L12 Pd3Sn (space group Pm-3m) by DFT (r2SCAN) => bulk modulus 167 GPa
ScMoN2 (space group R-3m) by DFT (r2SCAN) => bulk modulus 256 GPa
tetragonal LaGa2Al2 (space group No. 139) by DFT (r2SCAN) => bulk modulus 78 GPa
triclinic Y6Bi17MoO36 (space group No. 1) by DFT (r2SCAN) => bulk modulus 54 GPa
trigonal Y2Bi2As2Se3 (space group No. 164) by r2SCAN+D4 => bulk modulus 38 GPa
rhombohedral Mg2NiIrO6 (space group No. 146) by DFT (r2SCAN) => bulk modulus 163 GPa
rhombohedral TlSbTe2 (space group No. 166) by r2SCAN+rVV10 => bulk modulus 36 GPa
cubic Zr4As3 (space group No. 220) by r2SCAN+rVV10 => bulk modulus 139 GPa